DFT results

r2SCAN meta-GGA gives half-Heusler ZrPdBi a width of the hyperbolic range of photon energy of 0.00 eV, a chroma C* of 5, a lightness L* of 72, a redness a* of 0.00, a yellowness b* of -5 and a least plasma energy over polarisations of 3.82 eV.

r2SCAN meta-GGA gives trigonal platinum gallium silicide Pt₃Ga₅Si in P3m1 a width of the hyperbolic range of photon energy of 0.00 eV, a chroma C* of 29, a lightness L* of 84, a redness a* of 4, a yellowness b* of 29 and a least plasma energy over polarisations of 5.81 eV.

r2SCAN meta-GGA predicts that Rh2B in Pnma has a width of the hyperbolic range of photon energy of 0.00 eV, a chroma C* of 4, a lightness L* of 83, a redness a* of 0.00, a yellowness b* of 4 and a least plasma energy over polarisations of 2.96 eV.

r2SCAN meta-GGA predicts that trigonal Zr₂CoCuSn₂ intermetallic in P3m1 has a width of the hyperbolic range of photon energy of 0.00 eV, a chroma C* of 4, a lightness L* of 77, a redness a* of -2, a yellowness b* of 4 and a share of sunlight that a flat surface absorbs of 48 %.

r2SCAN meta-GGA predicts that orthorhombic SrInAl intermetallic in Pnma has a width of the hyperbolic range of photon energy of 0.00 eV, a chroma C* of 3, a lightness L* of 82, a redness a* of -3, a yellowness b* of 0.00 and a least plasma energy over polarisations of 2.09 eV.

r2SCAN meta-GGA gives AcBiTe in I4/mmm a width of the hyperbolic range of photon energy of 1.48 eV, a chroma C* of 12, a lightness L* of 54, a redness a* of 8, a yellowness b* of -9 and a least plasma energy over polarisations of 0.38 eV.

r2SCAN+rVV10 gives C54 NbSi2 in Fddd a width of the hyperbolic range of photon energy of 0.00 eV, a chroma C* of 2, a lightness L* of 77, a redness a* of 1, a yellowness b* of 1 and a least plasma energy over polarisations of 3.17 eV.

r2SCAN+rVV10 gives trigonal Hf₂NBr₂ in P-3m1 a width of the hyperbolic range of photon energy of 0.81 eV, a chroma C* of 13, a lightness L* of 69, a redness a* of -3, a yellowness b* of 12 and a least plasma energy over polarisations of 0.67 eV.